Computed values

crystal & system & method & remark & NQCC C_Q for Ga-71 [MHz] & quadrupolar asymmetry \\
\hline
amorphous form of InGaZnO$_{4}$ & Ga atom (with a share of the trapped electrons; neighbours O at 1.85, 1.88 and 1.90 Å; nearest metal In at 2.64 Å; 1.59 Å from the defect) at an O vacancy (charge 0; the missing O was bonded to 1 In, 1 Ga and 1 Zn; nearest metals In at 1.4 Å, Ga at 1.6 Å, Zn at 2.3 Å, Zn at 2.8 Å and Zn at 3.0 Å) & HSE06 on r2SCAN geometries & such values missed their lab check; a learned potential made the glass; the sign means little, as η is near 1 & -15.3 & 0.93 \\